Simulation summary

r2SCAN meta-GGA predicts that a Si dangling bond (backed by three Si, a centre of the Pb family) with added F near the interface of SiO$_2$ on Si(110) (0.8 Å into the Si from interface 2) (remark: one site in one model; the site was built around H, so may be tight; a lower structure may be missing; not checked against measurements) has a passivation energy relative to F$_2$ molecules (negative if exothermic) with the Fermi level at Si midgap of -4.66 eV and an energy of the passivation reaction consuming HF and liberating 1/2 H$_2$, for a Fermi level in the middle of the Si gap (negative values exothermic) of -1.84 eV. r2SCAN+rVV10 gives a slab model of the orthorhombic Pca21 HfO$_2$ (011) surface (free-standing, 8 cation layers) (polar axis c, with 4 H2O taken up on each face and 1 × (H⁺ taken off on the positive face and H⁺ added on the negative face) per 37 Å² cell) (remark: not checked against measurements) a cation layer 1–2 spacing change vs. bulk (layer 1 at the positive polar face) of -6.9 %, a cation layer 2–3 spacing change vs. bulk (layer 1 at the positive polar face) of 3.3 %, a cation layer 3–4 spacing change vs. bulk (layer 1 at the positive polar face) of -1.1 %, a cation layer 4–5 spacing change vs. bulk (layer 1 at the positive polar face) of 0.5 %, a cation layer 5–6 spacing change vs. bulk (layer 1 at the positive polar face) of -0.2 % and a cation layer 6–7 spacing change vs. bulk (layer 1 at the positive polar face) of 0.7 %. r2SCAN with HSE06 band edges predicts that Re on In's site in ZnInGaO4 [R3m] (in the growth that favours it most, with chemical potentials relative to the elements of 0 eV for Re and -0.93 eV for In) (remark: an unsure finite-size correction; not checked against measurements) has a defect formation energy at the valence band maximum (q = +4) of -4.78 eV. r2SCAN meta-GGA predicts that substitutional N at the O site in a-InGaZnO with In:Ga:Zn = 2:3:1 (at an O site originally bonded to Ga at 1.86 Å, Ga at 2.06 Å, In at 2.20 Å, In at 2.23 Å, Fermi level at the conduction band minimum, against ½N2 and ½O2) (remark: a learned potential made the glass; not checked against measurements, and a related check on crystals missed; one site in one model) has a ΔE$_f$ (charge +1) of 5.49 eV and a ΔE$_f$ (charge -1) of 3.54 eV. r2SCAN-D4/SMD//B3LYP-D4 with no outer waters predicts that [Ru(H$_2$O)$_6$]²⁺ + C$_3$H$_2$O$_4$²⁻ = [Ru(C$_3$H$_2$O$_4$)(H$_2$O)$_4$] + 2 H$_2$O (aqueous) (ligand, in any protonation state: malonate) (remark: the same calculation in ωB97M-V/SMD missed its lab check; the method's mean absolute error on like measurements is 8.8 log units) has a log10 of the complex formation constant at 25 °C of 17.6. r2SCAN+rVV10 predicts that the etch step (*Ge)(*GeH)2GeH + HCl(g) → (*Ge)(*GeH)GeHCl + *GeH2 (HCl breaking the Ge-Ge chain bond) on Ge(110):H (1 H per top Ge) (1.36 nm² cell) (remark: this method missed its lab check on barriers) has an intrinsic activation barrier (referenced to the adsorbed reactants) of 1.92 eV, a transition state energy E$_{TS}$ referenced to the free reactants of 1.76 eV, a reverse activation energy of 1.36 eV and an overall barrier height (largest energy of any state relative to any preceding state) of 1.92 eV. RPBE-D3//r2SCAN+rVV10 predicts that NF3 adsorbed on dried amorphous SiO2, with strained, exposed Si and 1.4 free OH per nm² (coverage 0.69 per nm², reacted: split into NOF (with O from the surface, unbound) and 2 × F (on Si), 2 F-N bonds opened) (remark: the same calculation in r2SCAN+rVV10 missed its lab check; one small patch, and a learned potential made the glass; the surface is metastable, as it has a lower form; other products may be lower) has an energy of reactive adsorption from the gas phase, negative for exothermic adsorption of -5.16 eV. HSE06 on r2SCAN geometries gives a Zn atom (neighbours O at 1.83, 1.91 and 1.96 Å; nearest metal Zn at 2.94 Å; 2.34 Å from the defect) at an O vacancy (charge +1; the missing O was bonded to 5 Zn; nearest metals Zn at 2.2 Å, Zn at 2.2 Å, Zn at 2.3 Å, Zn at 2.4 Å and Zn at 2.7 Å) in amorphous Ga-Zn oxide (Ga:Zn = 1:5) (remark: a learned potential made the glass; it may ionize in a larger cell; this form is never the stable one in HSE06) a local s spin magnetization inside the PAW sphere of 0.003 electrons, a p-orbital spin population in the atom's PAW sphere of 0.004 electrons and a net spin of d character in the atom's projector augmented-wave sphere of 0.006 electrons. LAK on r2SCAN geometries predicts that a Zn atom (bonded to 4 O; to 5 O without the defect; 3.37 Å from the defect) at interstitial H (charge +1; as a hydroxyl; nearest metals Zn at 2.2 Å, Zn at 2.3 Å, In at 2.7 Å, In at 2.8 Å and Zn at 2.9 Å) in amorphous In-Zn-O with In:Zn = 1:3 (remark: such values missed their lab check; a learned potential made the glass) has a C_Q (e²qQ/h) of ⁶⁷Zn of -28.4 MHz. r2SCAN+rVV10 gives tetragonal (P42/nmc) HfO2 with Y on 6.25% of the cation sites, Gd on 6.25% of the cation sites and compensating vacancies on 3.12% of the O sites (stress-free, one quasi-random Hf28Y2Gd2O62 cell) (remark: the tetragonal cell is distorted, and is tetragonal only on average) a volume per cation of 33.48 Å³. a collision-limit estimate on CCSD(T)//PBE0-D3(BJ) predicts that the gas-phase reaction Li(guan) → Li + guan (guan: N,N'-diisopropyl-2-dimethylamidoguanidinato) (remark: not checked against measurements; the program warned about an electronic state) has a log10 of the upper-bound first-order rate constant (s⁻¹) in the high-pressure limit at 200 °C of -25.6, a log10 of the upper-bound first-order rate constant (s⁻¹) in the high-pressure limit at 300 °C of -18.2 and a log10 of the upper-bound first-order rate constant (s⁻¹) in the high-pressure limit at 400 °C of -13.0. r2SCAN ΔSCF predicts that B on the Si site complexed with an O interstitial defect in 4H-SiC (4H polytype, charge -1, on the Si site with 4 C at 1.89 to 1.90 Å, atom: B with 1 O at 1.43 Å and 3 C at 1.73 to 1.75 Å, part of the defect) (remark: such values missed their lab check, which had only other elements) has a B 1s core-level shift with respect to B_Si in the -1 charge state of 0.28 eV, a B 1s BE shift due to initial-state effects, relative to the B-on-Si defect at q = -1 of -0.05 eV and a final-state contribution to the B 1s core-level shift relative to B on the Si site in charge state -1 of 0.33 eV. LAK predicts that the Sr-Sn compound Sr$_5$Sn$_3$ [#140] (r2SCAN structure) (remark: the structure isn't fully relaxed; its Fermi surface is small, so slight doping could change this greatly) has an areal ballistic conductance for transport normal to the (001) plane of 0.0158 ×10¹⁵ S/m², an areal ballistic conductance for transport normal to the (100) plane of 0.0233 ×10¹⁵ S/m², an areal ballistic conductance for transport normal to the (110) plane of 0.0236 ×10¹⁵ S/m², an areal ballistic conductance for transport normal to the (101) plane of 0.0226 ×10¹⁵ S/m² and an areal ballistic conductance for transport normal to the (111) plane of 0.0232 ×10¹⁵ S/m². HSE06 hybrid DFT gives Al on the Ti site in cubic perovskite SrTiO$_3$ (with the pure elements as reservoirs) (remark: a hybrid suits this metal reservoir poorly; not checked against measurements) a defect formation energy at mid-gap of 2.08 eV, an energetically most favorable charge state, Fermi level halfway between VBM and CBM of -1 e and a defect formation energy at the valence band maximum (q = -1) of 3.75 eV. r2SCAN meta-GGA gives Cl-segregated Mo(110)/wz-AlN(000$\bar{1}$) coincidence interface, N-terminated (one solute atom per 0.84 nm², matched at 6:5 surface cells, rotated by 19.5°, AlN strained by 1.4% and -0.6%) (remark: not checked against measurements; an idealized interface, with no sites tried inside the AlN) a segregation energy at the most stable site, relative to a substitutional site in bulk Mo (negative = favorable segregation) of -2.85 eV. PBE0-D3(BJ) gives the gas-phase reaction AsH3 + H2O → AsH2(OH) + H2 an imaginary frequency of the transition state (absolute value) of 1307 cm⁻¹, a breaking O-H bond length in the transition state of 1.123 angstrom, a breaking As-H bond length in the transition state of 1.979 angstrom, a H-H distance of the forming bond at the TS of 1.134 angstrom and a transition-state As-O bond length (bond being formed) of 2.049 angstrom.